A slab model of the (110) surface of Cu1 Y1 (thickness of about 7 Å, with substitution of the outermost Y by Zn) was studied in DFT-LDA, where its density of states N(E) averaged over approximately E<sub>F</sub> ± 0.2 eV equals 0.613 states/eV per atom.
Within DFT (PBEsol), a Pt1 Sn4(0 0 1) slab (space group Ccce, orthorhombic) (film thickness 6.4 Å) is found to have a density of states N(E) averaged over approximately E<sub>F</sub> ± 0.2 eV of 0.546 states/eV per atom.
Within PBE+D3(BJ), a sheet of tetragonal FeTe (space group P4/nmm) (2 layers) is found to have a density of states N(E) averaged over approximately E<sub>F</sub> ± 0.2 eV of 0.588 states/eV per atom, a spin polarisation in the vicinity of the Fermi level of 14.72 % and a largest local magnetic moment (spin contribution) of 2.011 Bohr magnetons.
an O4 Ti1 W1(1 0 0) slab (space group I-4m2, tetragonal) (film thickness 3.9 Å) was studied in DFT-LDA, where its density of states N(E) averaged over approximately E<sub>F</sub> ± 0.2 eV equals 0.507 states/eV per atom.
CsCl-type VFe was studied in r2SCAN+rVV10 (remark: doubtful), where its density of states N(E) averaged over approximately E<sub>F</sub> ± 0.2 eV equals 0.861 states/eV per atom, its average band velocity magnitude at E<sub>F</sub> equals 3.770 10⁵ m/s, its spin polarisation in the vicinity of the Fermi level equals 52.29 % and its largest local magnetic moment (spin contribution) equals 1.838 Bohr magnetons. In experiments on it, the ordered moment is 1.14 μB (CsCl type, ordered, for Fe, approximate, derived from sublattice moments of 80% ordered sample).
Within WC, an Al3 Rh1(1 1 1) slab (space group Pm-3m, cubic) (film thickness 4.4 Å) is found to have a density of states N(E) averaged over approximately E<sub>F</sub> ± 0.2 eV of 0.355 states/eV per atom.
Within r2SCAN meta-GGA, the (001) surface of Ti (space group Fm-3m) (8.1 Å film) is found to have a density of states N(E) averaged over approximately E<sub>F</sub> ± 0.2 eV of 1.613 states/eV per atom.
L12 AlCu<sub>3</sub> was studied in DFT (PBEsol), where its density of states N(E) averaged over approximately E<sub>F</sub> ± 0.2 eV equals 0.303 states/eV per atom and its average band velocity magnitude at E<sub>F</sub> equals 10.51 10⁵ m/s.
triniobium tin (Nb<sub>3</sub>Sn) (space group Pm-3m, cubic) was studied in DFT (PBEsol) (remark: doubtful: the k-mesh, or the interpolation on it, may be too coarse), where its density of states N(E) averaged over approximately E<sub>F</sub> ± 0.2 eV equals 0.996 states/eV per atom.
Within AM05, Mg1 Se2 Zn1 (space group P4/mmm, tetragonal) (remark: doubtful) is found to have a density of states N(E) averaged over approximately E<sub>F</sub> ± 0.2 eV of 0.146 states/eV per atom.
Within optB88-vdW, the (001) surface of Ni3Cd2Sn2 (space group C2/m) (14.7 Å film) is found to have a density of states N(E) averaged over approximately E<sub>F</sub> ± 0.2 eV of 0.675 states/eV per atom.
Within DFT (PBEsol), an As1 Cu1 Mg1(0 0 1) slab (space group P4/nmm, tetragonal) (film thickness 18.7 Å) is found to have a density of states N(E) averaged over approximately E<sub>F</sub> ± 0.2 eV of 0.081 states/eV per atom.
a tetragonal rutile vanadium dioxide(0 0 1) slab (film thickness 4.1 Å) was studied in DFT-LDA, where its density of states N(E) averaged over approximately E<sub>F</sub> ± 0.2 eV equals 0.630 states/eV per atom.
Within PBE+D3(BJ), Pt1 Se3 Te1 Ti1 (space group Cm, monoclinic) is found to have a density of states N(E) averaged over approximately E<sub>F</sub> ± 0.2 eV of 0.276 states/eV per atom.
Within DFT (PBE), the (100) surface of TaWN2 (space group Imm2) (7.3 Å film) is found to have a density of states N(E) averaged over approximately E<sub>F</sub> ± 0.2 eV of 0.430 states/eV per atom.
The (010) surface of Ca2PdCd (space group Amm2) (6.2 Å film) was studied in DFT (PBE), where its density of states N(E) averaged over approximately E<sub>F</sub> ± 0.2 eV equals 0.488 states/eV per atom.
Within DFT-LDA, a Co1 Mn1(11-20) slab (space group P-6m2, hexagonal) (film thickness 6.1 Å) (remark: doubtful) is found to have a density of states N(E) averaged over approximately E<sub>F</sub> ± 0.2 eV of 1.979 states/eV per atom.
Within DFT (PBEsol), Co2 Si2 Zr1 (space group I4/mmm, tetragonal) is found to have a density of states N(E) averaged over approximately E<sub>F</sub> ± 0.2 eV of 0.512 states/eV per atom.
The (1 1 1) face of platinum (Pt) (film thickness 20.6 Å) was studied in DFT (PBEsol), where its density of states N(E) averaged over approximately E<sub>F</sub> ± 0.2 eV equals 1.938 states/eV per atom.
Within DFT (PBE), a slab model of the (10-10) surface of Cu1 Sn1 (thickness of about 7 Å, with substitution of the outermost Sn by Bi) (remark: doubtful) is found to have a density of states N(E) averaged over approximately E<sub>F</sub> ± 0.2 eV of 0.296 states/eV per atom.
Within DFT (PBE), C1 N1 Zr3 (space group R-3, rhombohedral) is found to have a density of states N(E) averaged over approximately E<sub>F</sub> ± 0.2 eV of 0.721 states/eV per atom.
The (110) surface of VFeCoSi (space group F-43m) (6.0 Å film) was studied in DFT (PBE), where its density of states N(E) averaged over approximately E<sub>F</sub> ± 0.2 eV equals 0.820 states/eV per atom, its spin polarisation in the vicinity of the Fermi level equals 1.95 % and its largest local magnetic moment (spin contribution) equals 0.664 Bohr magnetons.
Within r2SCAN meta-GGA, the (0 0 1) face of sulphur (S) (space group Cmmm, orthorhombic) (film thickness 12.9 Å) is found to have a density of states N(E) averaged over approximately E<sub>F</sub> ± 0.2 eV of 0.443 states/eV per atom.
a Ni2 Pt1(1 1 0) slab (space group I4/mmm, tetragonal) (film thickness 7.5 Å) was studied in DFT (PBEsol), where its density of states N(E) averaged over approximately E<sub>F</sub> ± 0.2 eV equals 1.714 states/eV per atom, its spin polarisation in the vicinity of the Fermi level equals -63.28 % and its largest local magnetic moment (spin contribution) equals 0.712 Bohr magnetons.